HSE06 gives intermetallic HfNi$_{2}$Al$_{5}$ (I4/mmm, #139) ((001)-plane biaxial strain: -4.5%) a density of states N(E) averaged over approximately E$_{F}$ ± 0.2 eV of 0.195 states/eV per atom. PBEsol gives CuFe$_{2}$Si (copper iron silicide) (Fm$\bar{3}$m, #225) a density of states N(E) averaged over approximately E$_{F}$ ± 0.2 eV of 0.953 states/eV per atom, a mean carrier speed at the Fermi energy of 2.525 10⁵ m/s, a spin polarization P close to the Fermi level of -65.77 %, a C$_{11}$ of 281.6 GPa, a C$_{12}$ of 201.4 GPa and a C$_{44}$ of 148.4 GPa. TM predicts that VTa$_{2}$SiC$_{4}$ (P3m1, #156) has a density of states N(E) averaged over approximately E$_{F}$ ± 0.2 eV of 0.330 states/eV per atom. HSE12s predicts that ScPtCuSn (F-43m) has a density of states N(E) averaged over approximately E$_{F}$ ± 0.2 eV of 0.226 states/eV per atom and a mean carrier speed at the Fermi energy of 6.069 10⁵ m/s.